First-principles data

r²SCAN gives SnPd2Ni2Si (space group P4mm) an interband ε2 (3 eV) of 14 and an interband ε2 (5 eV) of 7.6.
r²SCAN gives V6C2N (space group P-31m) an interband ε2 (3 eV) of 20 and an interband ε2 (5 eV) of 8.1.
r²SCAN predicts that Nb4TaSe2S2 (space group C2/m) has an interband ε2 (0.5 eV) of 71, an interband ε2 (0.75 eV) of 50, an interband ε2 (1 eV) of 35, an interband ε2 (1.25 eV) of 23, an interband ε2 (1.5 eV) of 18 and an interband ε2 (2 eV) of 20.
r²SCAN predicts that ScMgNiPt (space group F-43m) has an interband ε2 (3 eV) of 9.9 and an interband ε2 (5 eV) of 7.0.